Simulation summary

Formula; Symmetry; System; Theory; Remark; Surface energy [J/m2]
Mg₃Zn₂In; P4/mmm, No. 123; (110) facet, 4.6-Å-thick slab; HISS; doubtful: it includes the strain energy of another functional's geometry; 0.70
BaIrGa₂; P6₃/mmc, No. 194; (10-10) facet, 3.7-Å-thick slab; r2SCAN meta-GGA; -; 1.04
MgScGa; Pnma, No. 62; (001) facet, 8.3-Å-thick slab; BEEF-vdW; doubtful: it includes the strain energy of another functional's geometry; 1.25
scheelite strontium tungstate; -; (101) facet, 14.8-Å-thick slab; HSE06 hybrid DFT; -; 0.55
NpPd₂Ge₂; I4/mmm, No. 139; (100) facet, 6.2-Å-thick slab; DFT-LDA; -; 1.67
MgSnO3; R3c; (11-20) surface, 10.5 Å film; DFT-LDA; doubtful: it includes the strain energy of another functional's geometry; 1.92
Sr₂PdZn; R3m, No. 160; (11-20) facet, 4.4-Å-thick slab; SevenNet-0 (machine-learned potential); -; 0.43
Ta₂Mn₃Si; P6₃/mmc, No. 194; (10-10) facet, 12.5-Å-thick slab; DFT (PBEsol); -; 3.43